CrO2, film with its surfaces parallel to the (100) planes, about 9 Å thick
functional: PBE
net spin moment: 0.67 μB/atom

Ge3N4 (I-43d, #220), neutral Ge vacancy (V_Ge), 28-atom cell, N-rich
functional: revPBE+D3(BJ)
remark: doubtful: it includes the strain energy of another functional's geometry
E_form: 7.68 eV

Sn4Se5S3 (Cm, #8)
functional: PBE+D3(BJ)
a-axis lattice constant: 13.07 Å
lattice constant b: 7.553 Å
cell parameter along the c axis: 5.948 Å
density ρ: 5.464 g/cm^3
⟨dNN⟩: 2.652 Å
∠(a, c) of the conventional cell: 90.31 degrees

In6PAs5 (P3m1, #156), neutral H in an interstitial position (H_i), 36-atom cell, from the pure elements
functional: LDA
E_form: 1.11 eV